{"compound": "largely disordered AlPd/a-HfO₂ stack, interfacial oxygen 7 nm⁻²", "method": "r2SCAN meta-GGA", "remark": "a learned potential made the glass; this method failed its lab check", "effective metal work function [eV]": 4.165}
{"compound": "Zn₃La/a-ZrO₂ stack", "method": "r2SCAN meta-GGA", "remark": "a learned potential made the glass; this method failed a lab check: effective work function on HfO₂", "effective metal work function [eV]": 3.636}
{"compound": "crystalline ReTa on amorphous Al2O3 with 7 O/nm² between them", "method": "r2SCAN meta-GGA", "remark": "a learned potential made the glass; this method failed its lab check", "effective metal work function [eV]": 5.003}
{"compound": "Ni₃Sn/a-Al₂O₃ stack", "method": "r2SCAN meta-GGA", "remark": "a learned potential made the glass; this method failed a lab check: effective work function on HfO₂", "effective metal work function [eV]": 4.361}
{"compound": "largely disordered TlW/a-ZrO₂ stack, interfacial oxygen 4.5 nm⁻²", "method": "r2SCAN meta-GGA", "remark": "a learned potential made the glass; this method failed its lab check", "effective metal work function [eV]": 4.349}
{"compound": "Ru3Sb on amorphous ZrO2", "method": "r2SCAN meta-GGA", "remark": "a learned potential made the glass; this method failed a lab check: effective work function on HfO₂", "effective metal work function [eV]": 4.464}
{"compound": "HfTi/a-Al₂O₃ stack", "method": "r2SCAN meta-GGA", "remark": "a learned potential made the glass; this method failed a lab check: effective work function on HfO₂", "effective metal work function [eV]": 3.789}
{"compound": "largely disordered Pt₃Zr/a-ZrO₂ stack, interfacial oxygen 4.5 nm⁻²", "method": "r2SCAN meta-GGA", "remark": "a learned potential made the glass; this method failed its lab check", "effective metal work function [eV]": 4.738}
{"compound": "crystalline yttrium/a-HfO₂ stack, interfacial oxygen 4.5 nm⁻²", "method": "r2SCAN meta-GGA", "remark": "a learned potential made the glass; this method failed its lab check", "effective metal work function [eV]": 3.358}
{"compound": "Sn₃Ru/a-ZrO₂ stack", "method": "r2SCAN meta-GGA", "remark": "a learned potential made the glass; this method failed a lab check: effective work function on HfO₂", "effective metal work function [eV]": 4.266}
{"compound": "crystalline HfZrC2 on amorphous HfO2 with 4.5 O/nm² between them", "method": "r2SCAN meta-GGA", "remark": "a learned potential made the glass; this method failed its lab check", "effective metal work function [eV]": 3.354}
{"compound": "crystalline Re on amorphous ZrO2 with 4.5 O/nm² between them", "method": "r2SCAN meta-GGA", "remark": "a learned potential made the glass; this method failed its lab check", "effective metal work function [eV]": 4.441}